DFT results

GGA-PBEsol gives a (001) slab of Zn3CuPt (space group C2/c) (6.5 Å thick film) a work function of 4.74 eV.
PBEsol+SOC predicts that a (110)-oriented slab of LaSb (approx. thickness 15 Å, Y instead of the outermost La) has a work function of 3.91 eV.
r²SCAN predicts that the (110) surface of YScRuAg (space group P4mm) (9.3 Å film) has a work function of 3.66 eV.
r²SCAN+rVV10 gives a substitutional antimony impurity at the tin site (Sb_Sn) in Sn3Zr5P (space group P63/mcm) (1 in every 12 substituted) a substitution energy E_sub of -0.48 eV.
r²SCAN+rVV10 gives a neutral Cr-on-V antisite in VCrMnGe (space group F-43m) (32-atom cell, from the pure elements) (remark: doubtful: it includes the strain energy of another functional's geometry) a formation energy E_f of 1.53 eV.
revTPSS predicts that Mg4Al3GaS10 (space group Cm) (remark: doubtful: it includes the strain energy of another functional's geometry) has a formation energy from the elements of -1.24 eV per atom.
r²SCAN gives a (110) slab of Ga2Ni4La2Ca (space group C2/m) (7.6 Å thick film) an average distance from each atom to its closest neighbor of 2.519 Å, a film thickness t from the outermost nuclear positions of 6.899 Å and a minimum interatomic distance of 2.302 Å.
PET-OMAD-S (machine-learned potential) gives Al3Ga2InP6 (space group C2) a formation energy from the elements of -0.45 eV per atom.
HSEsol predicts that a substitutional zinc impurity at the beryllium site (Zn_Be) (11-fold site) in Be4B (space group P4/nmm) (12.5% Zn doping) has a N(E) within ~0.4 eV of EF of 0.083 states/eV per atom.
rVV10 predicts that a (10-10)-oriented slab of Pt2RuSc3 (parent-cubic {211} orientation, with a thickness of about 12 Å) has a calculated E_gap of 0.00 eV.
r²SCAN gives a neutral zirconium monovacancy (V_Zr) in Al3CuNiPdZr3 (space group P-6) (27 atoms per supercell, pure elements as reference) a formation energy E_f of 3.54 eV.
vdW-DF3-opt1 gives the (100) surface of BaZnOS (space group Pca21) (9.4 Å film) an ionization potential of 4.50 eV.
MS1 predicts that I substituting for Te in Sb2Se2Te (space group R3m) (1 in 7) (remark: doubtful: it includes the strain energy of another functional's geometry) has a substitution energy E_sub of 0.35 eV.
r²SCAN predicts that Ga12Cu2LaSr (space group I4/mmm) has a formation energy from the elements of -0.39 eV per atom.
HSE gives a neutral sulfur monovacancy (V_S) (site 1 of 2) in SnCdK2S4 (space group C2) (32 atoms per supercell, pure elements as reference) a formation energy E_f of 1.81 eV.
r²SCAN+rVV10 predicts that Ni substituting for Cu in Ti2CuH2 (space group I4/mmm) (1 in 5) has a substitution energy E_sub of -0.32 eV.
r²SCAN+D3(BJ) gives a sheet of Hf2Zr3S7Se3 (space group Cm) (1 layer) an ionization potential of 6.28 eV.
r²SCAN predicts that Pt6Y2P (space group R-3m) has a formation energy from the elements of -1.11 eV per atom.
r²SCAN predicts that a (110) slab of Co2RhFe3 (space group P4/mmm) (8.1 Å thick film) has a net magnetization of 2.28 μB/atom.
MGGAC predicts that a sheet of Nb3Br8 has a N(E) within ~0.4 eV of EF of 0.256 states/eV per atom.
r²SCAN predicts that TiZr3La4Si4 (space group I-42m) has a formation energy from the elements of -0.63 eV per atom.
HSE predicts that a (11-20)-oriented slab of VScB4 (approx. thickness 8 Å, Ti instead of the outermost Sc) has a N(E) within ~0.2 eV of EF of 0.297 states/eV per atom.
GGA-PBEsol predicts that a substitutional lead impurity at the aluminum site (Pb_Al) in AlPdFeHf (space group I-4m2) (1 in every 8 substituted) has a substitution energy E_sub of 1.76 eV.
r²SCAN gives the (100) surface of Y2NBi (space group P4/nmm) (9.0 Å film) a CBM depth below vacuum of 2.82 eV.